| Formula | Space group | Case | experiment | Functional | Remark | Result |
|---|---|---|---|---|---|---|
| orthorhombic YMoB4 | Pbam, orthorhombic | - | - | r2SCAN+rVV10 | - | density 5.99 g/cc; energy above the convex hull of competing phases -42 meV per atom; cohesive energy per atom 6.61 eV per atom |
| Mg11CdZn12O24 | Pm | - | - | r2SCAN+rVV10, averaged at 300 K | - | average hole effective mass 4.66 mₑ |
| K3V(O2)4 | I-42m | - | - | r2SCAN | - | atomic volume 14.2 Å³ per atom |
| orthorhombic La9B3C6I5 | Pmmn, orthorhombic | (001) facet | - | r2SCAN | - | r²SCAN adsorption energy E_ads of molecularly adsorbed CH4 -0.18 eV |
| cubic ScAuGe | F-43m, cubic | (100) facet | - | r2SCAN | may be polar | γ_surf 1.62 J/m² |
| cubic Pb7SnTe8 | Fm-3m, cubic | (210) facet | - | r2SCAN+rVV10 | - | γ_surf 0.41 J/m² |
| RbKTa2Te2O12 | P312 | - | - | HSE06 | - | density 5.20 g/cc; energy above the convex hull of competing phases 61 meV per atom |
| tetragonal NaAlSe2 | I4/mcm, tetragonal | - | - | r2SCAN | - | calculated energy gap 2.99 eV |
| hexagonal KSr2ScCu2Zn2 | P-6m2, hexagonal | - | - | r2SCAN+rVV10 | - | weighted surface energy of the Wulff shape 0.50 J/m²; relative area of the most exposed facet family in the Wulff construction 52 %; Wulff shape flatness 2.7; elongation of the equilibrium morphology 1; ECS sphericity 0.80; formation energy at a particle size of 5 nm -0.026 eV per atom |
| hexagonal YPtAs | P-6m2, hexagonal | - | - | r2SCAN | - | bulk elastic modulus 121 GPa |
| CaLa2O2 | I4/mmm | - | - | PBEsol | - | G-modulus 19 GPa; Young's modulus 46 GPa |
| monoclinic Sc5NSe5 | C2/m, monoclinic | - | - | PBEsol | - | magnetic moment per atom 0.00 μ_B/atom |
| orthorhombic NaGeB3 | Amm2, orthorhombic | - | - | r2SCAN+rVV10 | - | magnetic moment per atom 0.00 μ_B/atom |
| Dy2MgHfO6 | P21/c | - | - | a fit to the RPA's screening (on r2SCAN's bands) | - | reciprocal screening length 1.44 Å⁻¹ |
| rhombohedral MgHf2N3F | R-3m, rhombohedral | - | - | G₀W₀@r2SCAN | - | calculated G0W0 band gap 2.40 eV |
| triclinic AgGaSi3H2Cl3 | P-1, triclinic | - | - | HSE06 | - | calculated min. direct gap 3.03 eV |
| trigonal Ti3Ge2N2 | P-3m1, trigonal | (0001) facet | - | r2SCAN | - | γ_surf 1.01 J/m² |
| tetragonal NaGaSb2 | P42/mnm, tetragonal | - | - | r2SCAN+rVV10 | - | density 4.55 g/cc; energy above the convex hull of competing phases 79 meV per atom; cohesive energy per atom 2.68 eV per atom |
| rhombohedral Ge24N31H | R3m, rhombohedral | - | - | r2SCAN | - | bulk elastic modulus 231 GPa |
| monoclinic Y5Mo2O12 | C2/m, monoclinic | - | - | r2SCAN | the magnetic order is undecided | maximum local magnetic moment 0.20 μB; spontaneous magnetization 0.05 T; E(lowest non-FM order) − E(FM) 0.0 meV per magnetic atom |
| monoclinic ordered Hf0.5Zr0.5F4 | C2, monoclinic | - | - | HSE06 | - | calculated energy gap 7.31 eV |
| ringwoodite (dimagnesium silicate) | - | - | - | an optimally tuned hybrid (PBE-based) | - | calculated optimally tuned hybrid-functional separation between the lowest direct gap and the fundamental gap 0.02 eV; tuned short-range Fock exchange fraction α 35.3 %; spread of the WF selected for tuning 0.85 Å² |
| tetragonal ZrCo4Si2 | P42/mnm, tetragonal | - | - | r2SCAN | - | enthalpy of formation -0.48 eV per atom |
| orthorhombic Y2ZnGa2O7 | Pnnm, orthorhombic | - | - | r2SCAN | - | atomic volume 12.3 Å³ per atom |
| orthorhombic Bi3TaO7 | C2221, orthorhombic | - | - | HSE06 | - | calculated energy gap 3.42 eV |
| Ca10(CO3)(PO4)6 | P1 | - | Ca10(CO3)(PO4)6 (apatite): density = 3.16 g/cm³ (X-ray density, from lattice parameters) | r2SCAN | - | density 3.16 g/cc; energy above the convex hull of competing phases -10 meV per atom; cohesive energy per atom 5.92 eV per atom |
| tetragonal LaOs4B4 | P42/n, tetragonal | - | - | r2SCAN | - | magnetic moment per atom 0.00 μ_B/atom |
| monoclinic NiHf7O16 | C2/c, monoclinic | - | - | HSE06 | - | calculated energy gap 2.68 eV |
| CsPt2Sn3 | P-3m1 | - | - | r2SCAN | - | atomic volume 28.1 Å³ per atom |
| Ti2Cr7FeAs6S2 | P-1 | - | - | PBEsol | - | density 6.80 g/cc; energy above the convex hull of competing phases 102 meV per atom; DOS at EF 0.42 per eV per atom |
| Co2Be3 | R-3m | - | - | r2SCAN | the magnetic order is undecided | magnetic moment per atom 0.00 μ_B/atom |
| HfPt5Be | P4/mmm | (113) surface | - | r2SCAN | - | γ_surf 2.07 J/m² |